Crystal & Space group & System & Method & Remark & ΔE$_f$ [eV] \\
\hline
Pb10S9Se & C2/m & neutral S vacancy (site 1 of 5), 40-atom cell, from the pure elements & LDA & doubtful: it includes the strain energy of another functional's geometry & 2.73 \\
In$_5$Ga$_2$As$_7$ & No. 119 & neutral antisite Ga on the In sublattice (GaIn) (site 1 of 3), pure-element reservoirs, 28-atom supercell & PBEsol & - & -0.19 \\
W$_2$V$_2$S$_5$Te$_3$ & No. 6 & neutral vacant W site (Va$_{\mathrm{W}}$) (4-fold site), pure-element reservoirs, 24-atom supercell & r²SCAN & doubtful: it includes the strain energy of another functional's geometry & 3.33 \\
Ta$_4$MoCr & No. 123 & neutral antisite Ta on the Cr sublattice (TaCr), pure-element reservoirs, 24-atom supercell & HSE06 & doubtful: it includes the strain energy of another functional's geometry & -0.32 \\